Simulation summary

When slip by 1/6[11-2] on (111) in BN (F-43m) (in the glide set, with 10×10²⁰ free holes per cm³) is calculated with r²SCAN (remark: not checked against measurements), the unstable stacking fault energy (relaxed only along the normal) is 3094 mJ/m², the fraction of the slip at the energy's maximum (relaxed only along the normal) is 0.5, the greatest restoring stress (relaxed only along the normal) is 65.56 GPa and the fault energy after the whole slip (relaxed only along the normal) is 203 mJ/m².

We ran r2SCAN on r2SCAN+rVV10 geometries on one H2O molecule in a-SiN:H ([H] = 20 at.%, cell composition Si44N62H26) (remark: not checked against measurements; the glass is a bond-switching model; for the intact gas, which may also react with the glass; may be too low, as a cell with no path isn't counted; in some cells the gas reacts beyond the saddle) and found that its barrier to permeation (highest point of the easiest path through the glass, relative to the free gas, median over 4 cells) is 1.50 eV and its barrier to diffusion (highest point of the easiest path through the glass, relative to the lowest site, median over 4 cells) is 2.03 eV.

We ran harmonic transition-state theory on RPBE//rev-vdW-DF2 on *CH3N → *CH2N + *H over W(110) and found that its log10 of the forward rate constant in s⁻¹ (200 °C) is 7.0, its log10 of the forward rate constant in s⁻¹ (300 °C) is 7.9, its log10 of the forward rate constant in s⁻¹ (400 °C) is 8.6 and its log10 of the backward rate constant in s⁻¹ (300 °C, per site at unit coverages) is 6.6.

We ran rev-vdW-DF2 on the reaction SiBr* → Br* + Si* on Si-terminated TiSi(210) (axes b < c < a) (remark: not checked against measurements) and found that its reaction energy (each species adsorbed separately) is -0.24 eV.

We ran HSE06 on r2SCAN geometries on an O atom (bonded to 2 In and 1 Zn at 1.94 to 2.08 Å) in amorphous In-Ga-Zn-O (In:Ga:Zn = 5:1:6) (pristine structure from quench run 3) (remark: such values missed their lab check; a learned potential made the glass; the sign means little, as η is near 1) and found that its quadrupole coupling C_Q of ¹⁷O is 4.44 MHz.

We ran r2SCAN+rVV10 on the reaction O-H* + MoCl5 → O-MoCl4* + HCl on Cu2O(100) with a bridging OH density of 5.6 nm⁻², as a model of the native oxide on Cu (surface cell area 1.43 nm²) (remark: not checked against measurements) and found that its reaction energy (from the separated reactants to the adsorbed products) is -2.77 eV, its reaction energy (from the separated reactants to the separated products) is -2.29 eV and its desorption energy of the gaseous product is 0.49 eV.

When amorphous indium gallium oxide (3:1 In:Ga) with one O replaced by F is calculated with HISS (remark: a learned potential made the glass; not checked against measurements; some sites trap no further electrons; some of its traps are shallow in r2SCAN, and may ionise in a larger cell), the standard deviation over sites of the transition level (+1/-1) is 0.42 eV.

When mode I cleavage on (110) in C (#227) is calculated with r²SCAN (remark: this method missed its lab check; leaves out plastic flow and lattice trapping), the Griffith mode-I fracture toughness (lowest over the crack front's directions) is 3.36 MPa m^0.5 and the Griffith mode-I fracture toughness (highest over the crack front's directions) is 3.44 MPa m^0.5.

When Sc substituting for Zn (Sc(Zn)) in ZnO (under the most favourable growth conditions for the dopant, Δμ_Sc = -4.73 eV and Δμ_Zn = 0 eV relative to the elemental phases) is calculated with r2SCAN with HSE06 band edges + a hydrogenic model with r2SCAN's band mass (remark: not checked against measurements), the formation energy with Fermi level at valence band top (charge 0) is 0.62 eV.

When a pair of neutral N and Cd atoms in vacuum (lowest electronic state identified) is calculated with scalar-relativistic r2SCAN, the highest occupied orbital energy (0.15 Å apart) is -6.22 eV, the highest occupied orbital energy (0.2 Å apart) is -6.11 eV, the highest occupied orbital energy (0.25 Å apart) is -6.24 eV, the highest occupied orbital energy (0.3 Å apart) is -6.04 eV, the highest occupied orbital energy (0.35 Å apart) is -6.18 eV and the highest occupied orbital energy (0.4 Å apart) is -6.19 eV.

When an O atom (bonded to 1 In, 1 Ga and 2 Zn; 3.21 Å from the defect) at interstitial H (charge +1; as a hydroxyl; nearest metals Ga at 2.3 Å, Zn at 2.6 Å, Zn at 2.7 Å, Ga at 2.9 Å and In at 3.1 Å) in InGaZnO4 in a low-density amorphous state at 5.53 g/cm³ is calculated with LAK on r2SCAN geometries (remark: such values missed their lab check; a learned potential made the glass), the quadrupole coupling C_Q of ¹⁷O is -3.74 MHz.

We ran PBE0-D3(BJ)//ωB97X-D3(BJ) on gaseous WCl2(OH)⁺ (triplet, cation of: dichloro(hydroxo)tungsten) (remark: the singlet is spin-contaminated, so the true gap may differ much; a ground state's spin is unsure) and found that its electronic energy of the singlet relative to the triplet is 0.13 eV.

We ran optB86b-vdW on a 3-layer stack of GaSe in AbbA BccB CaaC stacking (sites lettered from the bottom, anions in capitals) (remark: not checked against measurements) and found that its spacing between the facing atomic planes of layers 1 and 2 (from the bottom) is 3.217 Å and its spacing between the facing atomic planes of layers 2 and 3 (from the bottom) is 3.217 Å.

When gaseous Mo(SiClF2)Cl3 is calculated with PW6B95-D3(BJ)//ωB97X-D3(BJ) (remark: the singlet is spin-contaminated, so the true gap may be twice this), the energy of the singlet relative to the triplet is 32.4 kJ/mol.

We ran transition-state theory on HSE06-D3(BJ)//r2SCAN+rVV10 with a CCSD(T) cluster correction on the etch step (*Si)SiHCl2 + H2O(g) → *SiH + SiHCl2(OH)(g) (H2O breaking the last Si-Si back bond) on Si(111), with one H on each top Si atom (1.15 nm² cell) (remark: r2SCAN+rVV10 missed its lab check on barriers) and found that its log10 of the rate of crossing the barrier in s⁻¹ (from the gas at 1 Torr, per free site, 25 °C) is -23.2, its log10 of the rate of crossing the barrier in s⁻¹ (from the gas at 1 Torr, per free site, 250 °C) is -12.3, its log10 of the rate of crossing the barrier in s⁻¹ (from the gas at 1 Torr, per free site, 600 °C) is -6.3 and its log10 of the rate constant of crossing the barrier in s⁻¹ (from the adsorbed state, 25 °C) is -17.0.

We ran scalar-relativistic r2SCAN on an isolated pair of neutral B and Fe atoms (lowest electronic state found) and found that its highest occupied orbital energy (1.4 Å apart) is -4.69 eV and its highest occupied orbital energy (1.5 Å apart) is -4.81 eV.

We ran transition-state theory on optB88-vdW//r2SCAN+rVV10 on the reaction N-H* + Ru(EtCp)2 → N-Ru(EtCp)* + EtCpH (Ru(EtCp)2 = bis(ethylcyclopentadienyl)ruthenium) on amorphous Si3N4 with 4.3 NH2 and 4.3 NH per nm² (1.16 nm² cell, gas at 10 Pa) (remark: r2SCAN+rVV10 missed its lab check on sticking probabilities; a higher saddle may lie on the way; a lower path may exist; crowded by its periodic images; its edge-sharing tetrahedra may be unusually reactive; one patch of a glass that a learned potential made; the slab has a lower form) and found that its Arrhenius activation energy of the reaction from the adsorbed state (250 °C) is 2.24 eV and its log10 of the rate constant of the reaction from the adsorbed state in s⁻¹ (250 °C) is -9.3.

When the decomposition of chemisorbed or physisorbed CH3C to surface-bound CH2C and H on Al/Sc-terminated Al3Sc(111) is calculated with harmonic transition-state theory on optB88-vdW//rev-vdW-DF2 (remark: the same calculation in rev-vdW-DF2 missed its lab check on barriers), the log10 of the forward rate constant in s⁻¹ (200 °C) is 7.5, the log10 of the forward rate constant in s⁻¹ (300 °C) is 8.5, the log10 of the forward rate constant in s⁻¹ (400 °C) is 9.2 and the log10 of the backward rate constant in s⁻¹ (300 °C, per site at unit coverages) is 6.2.

We ran transition-state theory on rev-vdW-DF2//r2SCAN+rVV10 on the reaction Ru(tmm)(CO)3 → Ru(tmm)(CO)2* + CO* (Ru(tmm)(CO)3 = tricarbonyl(trimethylenemethane)ruthenium) at a full inhibitor layer of 1,2,4-triazole (bound by triazole → C2H2N3* + ½ H2; 5.6 per nm²), less one molecule per cell, on clean TiN(100) (A = 1.78 nm², P = 10 Pa) (remark: not checked against measurements; a higher saddle may lie on the way; an unconfirmed saddle; its electronic state is in doubt; with estimated vibrations) and found that its log10 of the rate constant of the reaction from the adsorbed state in s⁻¹ (250 °C) is -6.0.

When BaZrO3 with the perovskite structure ((001) film, -3% epitaxial strain, I4/mcm structure) is calculated with r2SCAN+rVV10 (remark: not checked against measurements), the theoretical band gap is 3.85 eV.

When an O atom (bonded to 4 In; 3.40 Å from the defect) at interstitial H (charge +1; as a hydroxyl; nearest metals Zn at 2.5 Å, Zn at 2.5 Å, In at 2.7 Å, In at 2.9 Å and Zn at 3.1 Å) in amorphous In-Zn oxide (In:Zn = 1:2) is calculated with LAK on r2SCAN geometries (remark: such values missed their lab check; a learned potential made the glass; includes a lasting rearrangement of the glass; the sign means little, as η is near 1), the quadrupole coupling C_Q of ¹⁷O is -1.76 MHz.

We ran r²SCAN on a freestanding 1.09-nm-thick (112)-oriented thin film of NbP (#109) (10 at. layers, dissimilar faces, top Nb-term., T = 300 K, I ∥ [1-10], atomic-sphere-projected) (remark: magnetic here, unlike the bulk, perhaps spuriously; functionals differ widely on its moments) and found that its share of the ballistic conductance (layer 7 from the top, Nb) is 10.1 %, its share of the ballistic conductance (layer 8 from the top, P) is 0.6 %, its share of the ballistic conductance (layer 9 from the top, Nb) is 25.7 % and its share of the ballistic conductance (layer 10 from the top, P) is 1.4 %.

When gaseous RuHF3 (name: trifluorohydridoruthenium) is calculated with B2GP-PLYP-D3(BJ)//ωB97X-D3(BJ) (remark: a ground state's spin is unsure), the electronic energy of the triplet relative to the singlet is 0.06 eV.

We ran ωB97X-D3(BJ) on gaseous In(NH2)2⁺ (singlet, cation of: diamidoindium) and found that its In-N distance (center to ligand) is 1.927 Å and its N-In-N angle is 173 degrees.

We ran HSE06 ΔSCF on r2SCAN geometries on N substituting for S adjacent to O substituting for S (N(S)–O(S)) in 2H-MoS2 (2H polytype, at the measured lattice, charge -1, atom: Mo with 1 N at 2.02 Å, 1 O at 2.08 Å and 4 S at 2.41 to 2.42 Å, 2.0 Å from the defect) (remark: such values missed their lab check, which had only other elements) and found that its core-level Mo 3d binding-energy shift (relative to the perfect crystal) is -0.18 eV.

We ran rev-vdW-DF2//r2SCAN+rVV10 on the reaction Zn(CH3)2* → Zn vacancy + Zn(CH3)2(g) at a top Zn atom (originally bonded to 5 F) on ZnF2 (110) (1.65 nm² supercell) (remark: not checked against measurements; a state may be metastable) and found that its desorption energy of the etch product is 0.38 eV.

We ran DD-r2SCAN on C substituting for Si (C(Si)) in alpha-quartz SiO2 (#154) (net spin moment: 1 μB for charge +1, 0 μB for charge 0) (remark: one vibration describes it poorly; the carrier changes its orbital on the way; such barriers missed their lab check, and real ones can be far lower) and found that its Marcus capture barrier (hole capture at charge 0) is 0.00 eV.

We ran B3LYP-D4/C-PCM on the cleavage of the B–F bond of [B(OH)3-F]⁻ by OH⁻ in water (3 extra explicit H2O, [etchant] = 1 M, dissociative mechanism) (remark: this method missed its lab check; continuum solvation is poor at so high a charge) and found that its Gibbs energy rise at 25 °C (between the two points that set ωB97M-V's barrier) is 49.9 kJ/mol.

When Mo3 cluster on Ir(111) (putative global minimum, unreacted with the surface) is calculated with r2SCAN+rVV10 (remark: this method missed its lab check), the binding energy per atom against isolated adatoms (positive if bound) is 0.32 eV, the energy to detach one atom as an isolated adatom is 1.09 eV, the energy per atom relative to the bulk metal is 0.84 eV and the binding energy per atom against free atoms (positive if bound) is 5.15 eV.

When one palladium atom on an unsupported 1T-PtSe2 monolayer with two selenium vacancies, one on each side, at the closest possible distance (at the site where it adsorbs) is calculated with r2SCAN+rVV10 (remark: this method missed its lab check), the distance from the sheet's mid-plane is 1.45 Å.

We ran PBEsol + Boltzmann transport with a constant mean free path on Cd2Ca (#194) (structure optimized with r2SCAN) (remark: not checked against measurements) and found that its transverse orbital magnetoresistance Δρ/ρ (averaged over three axes, with field times mean free path at 100 T nm) is 4.8 %, its transverse orbital magnetoresistance Δρ/ρ (averaged over three axes, with field times mean free path at 1000 T nm) is 82 %, its longitudinal orbital magnetoresistance Δρ/ρ (averaged over three axes, with field times mean free path at 100 T nm) is 1.9 % and its longitudinal orbital magnetoresistance Δρ/ρ (averaged over three axes, with field times mean free path at 1000 T nm) is 23 %.

When an N vacancy near the interface of a SiO2 layer on the polar faces of GaN (3.9 Å into the GaN from interface 1 (Ga-face (0001) GaN against SiO2), site bonded to 4 Ga) is calculated with TASK (remark: one site in one model; a metastable level in HSE06; not converged with the cell's size; the same calculation in HSE06 missed its lab check), the transition level above valence band of GaN (+3/+2) is 0.11 eV.